Within PBEsol (partly with r²SCAN force constants) + T-matrix and Boltzmann transport, Si on Ga's site in alpha-Ga2O3 (R-3c) (charge +1, no free-carrier scattering, 1e20 defects/cm³, averaged over directions) (remark: the same calculation in r2SCAN missed its lab check on dopants that give free carriers) is found to have a lattice thermal conductivity at room temperature with defect scattering from the mass difference only of 14.9 W/mK.
Within transition-state theory on RPBE, an isolated Ru adatom on Co(0001) with 25% W in the top layer (remark: not checked against measurements; a lower route may have been missed; functionals disagree on its spin; the added element's arrangement is assumed) is found to have a hopping rate per path in the easiest direction at 25 °C of 3.5e+08 s⁻¹, a hopping rate per path in the easiest direction at 100 °C of 2.1e+09 s⁻¹, a hopping rate per path in the easiest direction at 250 °C of 1.6e+10 s⁻¹ and a hopping rate per path in the easiest direction at 400 °C of 5.1e+10 s⁻¹.
An O atom (bonded to 2 Ga and 1 Zn at 1.83 to 2.02 Å) in underdense amorphous InGaZnO4 of density 4.75 g/cm³ (no defects, quench #3) was studied in LAK on r²SCAN geometries (remark: such values missed their lab check; a learned potential made the glass), where its NQCC C_Q for ¹⁷O equals 5.36 MHz.
Within ωB97M-V/SMD//B3LYP-D4 with no outer waters, [Ga(C7H6N2)(H2O)5]³⁺ dissolved in water (octahedral, singlet, ligand bound by 1 ring N, protonated at ring N; ligand, in any protonation state: benzimidazole) is found to have a Wiberg bond index between Ga and the ring N of the ligand of 0.51, a smallest WBI between Ga and a coordinated water molecule of 0.38 and a largest Ga–water Wiberg bond order of 0.40.
P21/c HfO2 with 6.25% of the cations replaced by Ce (lattice-matched to the polar phase's (001) plane under +1% biaxial strain, own minimum-energy orientation, cation disorder from a single Hf30Ce2O64 SQS) was studied in DFT (LDA) (remark: not checked against measurements), where its smallest pseudocubic lattice constant equals 5.056 Å, its intermediate pseudocubic lattice parameter equals 5.189 Å and its longest pseudocubic lattice parameter equals 5.252 Å.
a free-standing (101) film of 8 cation layers cut from polar orthorhombic (Pca21) ZrO2 (polar axis c, with 1 H2O taken up on each face and 1 × (H⁺ taken off on the positive face and H⁺ added on the negative face) per 37 Å² cell) was studied in r²SCAN+rVV10 (remark: not checked against measurements), where its normalised mid-film polar displacement δ/δ_bulk along the bulk displacement direction equals 111 %, its magnitude of the in-plane cation–anion polar displacement at the film center equals 0.221 Å and its polar displacement of cations relative to anions at the film center, toward the positive surface equals 0.234 Å.
Within ωB97X-D3(BJ), gaseous IrCp(OH2) (name: aqua(cyclopentadienyl)iridium) (remark: a ground state's spin is unsure) is found to have a zero-point energy of 2.954 eV.
An O atom (neighbours Ga at 1.85 Å (which has 4 O), Zn at 2.05 Å (5 O), In at 2.19 Å (4 O), In at 2.39 Å (6 O); 2.62 Å from the defect) at interstitial H (charge -1; as H on metal; nearest metals In at 1.8 Å, Zn at 2.0 Å, In at 2.8 Å, Ga at 2.9 Å and Zn at 3.2 Å) in a-In–Ga–Zn–O with cation ratio In:Ga:Zn = 1:3:2 was studied in DFT-r2SCAN (remark: not checked against measurements; a learned potential made the glass; usually not the lowest form at this charge; without the cell's charged background, about 0.2 eV higher per unit of positive charge; with the core hole its sign may differ), where its O 1s binding energy shift in the initial-state approximation, relative to the O mean in the pristine film equals -0.29 eV and its O 1s binding energy shift in the initial-state approximation, relative to the same atom without the defect equals -0.35 eV.